Simulation summary

- RhAl (space group Pm-3m, no. 221), interstitial bromine atom, lowest-energy site, Br coordinated by 2 Al and 4 Rh: r²SCAN Br LVM energy (lowest of 3 modes, fixed host) 22 meV, energy quantum of the second-highest of the three localised bromine vibrations with the host held fixed 32 meV, energy of the highest of the three local vibrational modes of Br in a frozen host lattice 38 meV